crystal	system	functional	remark	decadic logarithm of the ZPVE-corrected rate constant of the reverse reaction in s⁻¹ at 125 °C	decadic logarithm of the ZPVE-corrected rate constant of the reverse reaction in s⁻¹ at 400 °C
threefold-coordinated As with a dangling bond (bonded to one Al, one Ga and one In) near the interface of Al₂O₃ on As-terminated (001) In₀.₅Ga₀.₅As	1.1 Å into the In0.5Ga0.5As from interface 1, the upper As-terminated (001) face of In0.5Ga0.5As against Al2O3, total charge 0, reaction: As-H + H′2 → As-H′ + HH′	r2SCAN+rVV10 + transition-state theory with a kT/h prefactor	one path at one site in one model; an end point may not be fully relaxed; more than one step, with one saddle converged; the path dips below its end; not checked against measurements	5.5	8.8
silicon dangling-bond defect with one germanium, one oxygen and one silicon neighbor close to the interface of SiO₂ on Si₀.₅Ge₀.₅(001) strained to the silicon lattice constant	0.7 Å into the Si0.5Ge0.5 from interface 2, total charge 0, reaction: Si-H + HF → Si-F + H2	HISS + transition-state theory with a kT/h prefactor	one path at one site in one model; the products have a lower arrangement; not checked against measurements	-9.6	-0.2
SiO2 on Si(001)	Si dangling bond (backed by three Si, a centre of the Pb family) near the interface, 0.9 Å into the Si from interface 1, total charge 0, reaction: Si• + H2 → Si-H + H	HSE06 + transition-state theory with a kT/h prefactor	one path at one site in one model; the released atom ends up bonded, not free; the products have a lower arrangement; this method missed its lab check	10.0	11.4
N vacancy near the Si₃N₄/Al₀.₂₅Ga₀.₇₅N interface, polar faces of Al₀.₂₅Ga₀.₇₅N	5.8 Å into the Al0.25Ga0.75N from interface 2, the N face, (000-1), of Al0.25Ga0.75N against Si3N4, total charge +2, reaction: H in the N vacancy → the vacancy + H on a nearby anion	HISS + transition-state theory with a kT/h prefactor	one path at one site in one model; the products have a lower arrangement; not checked against measurements	4.1	8.0
an As dangling bond (backed by two Ga and one As) near the interface of Al2O3 on As-terminated GaAs(001)	1.6 Å into the GaAs from interface 2, the lower As-terminated (001) face of GaAs against Al2O3, total charge 0, reaction: As-H → H in one of that atom's back bonds	RPBE + transition-state theory with a kT/h prefactor	one path at one site in one model; the bonds that change differ from those named; not checked against measurements	1.5	6.4